Ag2HgGeS3Se (space group Cm), In substituting for Hg, 1 in 4
functional: PET-MAD-S 1.6 (machine-learned potential)
substitutional energy: -0.77 eV

In6Pt (space group No. 123), Pd_Pt center, substitution level 1/4
functional: AM05
remark: doubtful: it includes the strain energy of another functional's geometry
substitutional energy: 0.11 eV

eulytite-type Bi4Ge3O12, Pd_Ge center, substitution level 1/6
functional: r2SCAN+D3(BJ)-ATM
substitutional energy: 6.78 eV

Bi4InAg3Sr2 (space group No. 21), Mg_Ag center (4-fold site), substitution level 1/9
functional: DFT-HSE06
substitutional energy: -0.28 eV

TaWS2Se2, Br substituting for Se (next to 1 Ta and 2 W) in a sheet, 1 in 12
functional: DFT-r2SCAN
substitutional energy: -0.11 eV

Nb2ZrHfN4 (space group No. 187), B_N center (next to 3 Nb and 3 Zr), substitution level 1/16
functional: DFT-HSE06
substitutional energy: 2.03 eV

La2AgP2O (space group C2/m), Hg substituting for Ag, 1 in 6
functional: PET-OMAD-S (machine-learned potential)
substitutional energy: 0.57 eV

stannite-type SnCdCu2Te4, In_Cd center, substitution level 1/4
functional: DFT-PBEsol
substitutional energy: 0.38 eV

Ti6CN2 (space group No. 136), O_N center, substitution level 1/8
functional: DFT-HSE06
substitutional energy: -1.47 eV

Ca4In2O (space group I41/amd), Pb substituting for Ca (13-fold site), 1 in 16
functional: DFT-HSE06
substitutional energy: 1.04 eV

SnCoLa5 (space group No. 123), Rh_Co center, substitution level 1/4
functional: DFT-HSE06
substitutional energy: -2.31 eV

LaNa2O6I (space group No. 148), N_O center, substitution level 1/18
functional: DFT-HSE06
substitutional energy: 5.02 eV

Ga2Se5 (space group No. 87), Sn_Ga center, substitution level 1/8
functional: OFR2
remark: doubtful: it includes the strain energy of another functional's geometry
substitutional energy: 1.45 eV

Ti4GaC2S (space group P-6m2), Zn substituting for Ga, 1 in 4
functional: PET-OMat-S (machine-learned potential)
substitutional energy: 0.83 eV

AlZr5C2 (space group No. 187), Sn_Al center, substitution level 1/4
functional: BEEF-vdW
substitutional energy: -0.72 eV

Y4Ge2N (space group No. 139), Si_Ge center, substitution level 1/10
functional: DFT (LDA)
remark: doubtful: it includes the strain energy of another functional's geometry
substitutional energy: 0.37 eV

AgScRb2F6 (space group No. 139), O_F center, substitution level 1/18
functional: DFT-r2SCAN
substitutional energy: 3.39 eV

Ag4TiTe4 (space group I-42m), Bi substituting for Ti, 1 in 4
functional: vdW-DF-cx
remark: doubtful: it includes the strain energy of another functional's geometry
substitutional energy: 2.81 eV

SnHf3O8 (space group No. 3), P_O center (site 1 of 4), substitution level 1/16
functional: r2SCAN+D3(BJ)
remark: doubtful: it includes the strain energy of another functional's geometry
substitutional energy: 9.07 eV

φ-Al10Mn3, Co_Mn center, substitution level 1/6
functional: DFT-PBEsol
substitutional energy: -0.47 eV

RhLa4 (space group No. 141), Ca_La center, substitution level 1/24
functional: r2SCAN+SOC
remark: doubtful: it includes the strain energy of another functional's geometry
substitutional energy: 0.20 eV

rhombohedral Bi2Se3, Ta_Bi center, substitution level 1/14
functional: DFT-r2SCAN
remark: doubtful: it includes the strain energy of another functional's geometry
substitutional energy: 0.17 eV

GaIn5Te4Se2 (space group No. 156), Pb_In center (site 4 of 5), substitution level 1/15
functional: PET-OMat-S (machine-learned potential)
substitutional energy: 0.01 eV

AlZr3C2 MAX phase, In_Al center, substitution level 1/6
functional: r2SCAN+D3(BJ)+SOC
substitutional energy: -0.39 eV

GaTaOCl4, Br_Cl center in a sheet, substitution level 1/16
functional: DFT (LDA)
remark: doubtful: it includes the strain energy of another functional's geometry
substitutional energy: 0.32 eV

AgAuS2 (space group P-1), Cu substituting for Ag, 1 in 9
functional: r2SCAN+rVV10
remark: doubtful: it includes the strain energy of another functional's geometry
substitutional energy: 0.06 eV

CuNiZrSi2 (space group No. 119), Nb_Zr center, substitution level 1/5
functional: DFT-r2SCAN
substitutional energy: 1.42 eV

Ca3PdZn8 (space group C2/m), Na substituting for Ca (16-fold site), 1 in 9
functional: PET-OMat-S (machine-learned potential)
substitutional energy: 0.73 eV

Ga2Au2Sr (space group No. 67), Al_Ga center (5-fold site), substitution level 1/12
functional: PET-OMAD-S (machine-learned potential)
substitutional energy: -0.09 eV

CuRh2Si (space group No. 225), Ni_Cu center, substitution level 1/8
functional: DFT-r2SCAN
substitutional energy: 0.28 eV

Ga2Zn2CaBa (space group No. 164), Al_Ga center, substitution level 1/8
functional: r2SCAN+rVV10+SOC
substitutional energy: 0.50 eV

orthorhombic ZnCu2SiS4, Te_Zn center, substitution level 1/4
functional: DFT-PBEsol
substitutional energy: 3.26 eV